- MgScAu2Si2 (P-6m2): r²SCAN enthalpy of formation -0.62 eV/atom
- CsRbPdSe2 (Imm2): rev-vdW-DF2 (remark: doubtful: it includes the strain energy of another functional's geometry) enthalpy of formation -0.91 eV/atom
- PtAg3 (R-3m): r²SCAN enthalpy of formation -0.04 eV/atom
- La4Hf3O12 (R-3): HSE06 enthalpy of formation -3.71 eV/atom
- La3Bi2S (P-3m1): MACE-MPA-0 (machine-learned potential) enthalpy of formation -1.38 eV/atom
- TaSn3S6Se2 (Pm), sheet, 1 layer: HSE06+D3(BJ) (remark: doubtful: it includes the strain energy of another functional's geometry) enthalpy of formation -0.55 eV/atom
- Al3In9P2Sb10 (Cm): PBEsol enthalpy of formation -0.09 eV/atom
- Ag4AuSn (C2/m): WC enthalpy of formation -0.05 eV/atom
- Au6AgSn8 (R-3): r²SCAN+SOC (remark: doubtful: it includes the strain energy of another functional's geometry) enthalpy of formation -0.03 eV/atom
- Pt2SSe2Te (P21): r²SCAN-L (remark: doubtful: it includes the strain energy of another functional's geometry) enthalpy of formation -0.29 eV/atom
- Ba5Se4Te (Immm): LDA (remark: doubtful: it includes the strain energy of another functional's geometry) enthalpy of formation -2.14 eV/atom
- Sr2YScAu4Zn4 (C2/m): SevenNet-l3i5 (machine-learned potential) enthalpy of formation -0.63 eV/atom